RPBE-D3//r²SCAN+rVV10 gives SiH₂I₂ precursor or reactant on an unpassivated monoclinic ZrO₂(1̄11) surface (associative (non-dissociative) adsorption at 0.75 nm⁻²) (remark: not checked against measurements; partly dissociated, with a bond stretched by over 18%; at best metastable, as a reacted form is lower in r2SCAN+rVV10) an adsorption energy (negative if bound) of -1.48 eV. HSE06 on r²SCAN geometries predicts that an In atom (bonded to 6 O; 3.89 Å from the defect) at an O vacancy (charge 0; the missing O was bonded to 3 In and 1 Ga; nearest metals Ga at 1.8 Å, In at 1.8 Å, In at 2.2 Å, In at 2.5 Å and Ga at 3.3 Å) in amorphous InGaO_x (In/Ga = 1/1) (remark: such values missed their lab check, which had only other elements; a learned potential made the glass) has a quadrupole coupling C_Q of ¹¹⁵In of -191 MHz. r²SCAN+rVV10 predicts that SiH(NMe2)3 adsorbed on θ-TaN(0001), with a full layer of NH in the places of the next N (associative (non-dissociative) adsorption at 1.12 nm⁻²) (remark: not checked against measurements; an idealized termination) has an adsorption energy (negative if bound) of -0.72 eV. r²SCAN+rVV10 gives the etch step (*Si)(*SiH)2SiF + HF(g) + HF(g) → (*Si)(*SiH)SiF2 + *SiH2 + HF(g) (HF breaking the Si-Si chain bond, with a second HF as the proton's relay) on H/Si(110) at a coverage of one H on every top-layer Si atom (1.25 nm² surface cell) (remark: not checked against measurements) a co-adsorption energy of both molecules before reaction (negative if bound) of -0.74 eV, a reaction energy (from the separated reactants to the separated products) of -0.42 eV, a reaction energy (from the separated reactants to the adsorbed products, before desorption) of -0.69 eV and a desorption energy of the gaseous product of 0.27 eV. GGA-PBEsol gives Si-site Sb at the coincidence heterointerface of CoSi₂(111) (Si termination) with TaN(0001) (WC prototype, N termination) (one solute per 0.86 nm² of interface, lattice-matched at 7:12 surface cells with a 10.9° twist, mismatch strain of -2.2% and -2.2% taken up by TaN) (remark: not checked against measurements; an idealized interface, with no sites tried inside the TaN; a lower structure may exist; the clean interface may be only metastable) a segregation energy from a substitutional site in bulk CoSi2 (negative if bound) (most stable site) of -0.74 eV. PBE0-D3(BJ) on r²SCAN+rVV10 geometries predicts that one Ar atom in amorphous GeS2 (at one cell's bottleneck, in a ring of 9 Ge and 9 S atoms, centred 2.43 Å from the nearest atom of the undisturbed glass, closest contact Ar to S 3.12 Å) (remark: not checked against measurements; a learned potential made the glass; the top is approximate, as no saddle converged) has a barrier to permeation (highest point of the easiest path through the glass, relative to the free gas) of 0.31 eV and a barrier to diffusion (highest point of the easiest path through the glass, relative to the lowest site) of 0.55 eV. PBE0-D3(BJ) gives the gas-phase reaction CoCp(C2H4)2 + H2 → CoH(C2H4)2 + CpH (remark: not checked against measurements; the products need a change of spin; oxidative addition wasn't searched) an activation enthalpy at 298 K (one step, from separated reactants) of 188.0 kJ/mol and an activation entropy at 298 K and 1 bar (one step, from separated reactants) of -98 J/(mol K). HSE gives one added water molecule (whole or as two hydroxyls) in amorphous In-Zn oxide (In:Zn = 1:2) (at a site beside a void where it rests at charge 0 as two hydroxyls, with O bonded to Zn at 1.99 Å, Zn at 2.14 Å, In at 2.27 Å, and O bonded to Zn at 2.09 Å, In at 2.17 Å) (remark: a learned potential made the glass; not checked against measurements, and a related check on crystals missed; one site in one model; includes a lasting rearrangement of the glass) an energy as two hydroxyls less that as the whole molecule of -1.15 eV. detailed balance with unit sticking on optB88-vdW//rev-vdW-DF2 predicts that CO* on Si-terminated Mo₃Si(110) (remark: the same calculation in rev-vdW-DF2 missed its lab check on binding energies) has a log10 of the desorption rate constant in s⁻¹ (200 °C) of -1.1, a log10 of the desorption rate constant in s⁻¹ (300 °C) of 1.8 and a log10 of the desorption rate constant in s⁻¹ (400 °C) of 3.8. rev-vdW-DF2 gives an ordered monolayer of the thiol C2H6S (R-SH → RS* + ½ H2, R = ethyl) on bare Ta(110) surface (1-molecule cell, 4.35 molecules/nm²) (remark: this kind of calculation missed its lab check) a monolayer thickness (from the uncoated surface's top atom to the molecules', not counting H) of 4.0 Å. ωB97M-V//ωB97X-D3(BJ) gives the gas-phase dissociation TeMe(CF3)⁻ → Te(CF3)⁻ + CH3 (remark: not checked against measurements) a dissociation energy at 0 K of 0.16 eV. PW6B95-D3(BJ)//ωB97X-D3(BJ) predicts that gas-phase silyl group transfer between MoCl₄ and Si₂H₆ producing Mo(SiH₃)Cl₃ and SiH₃Cl (remark: not checked against measurements) has a reaction enthalpy at 298 K of -5.9 kJ/mol.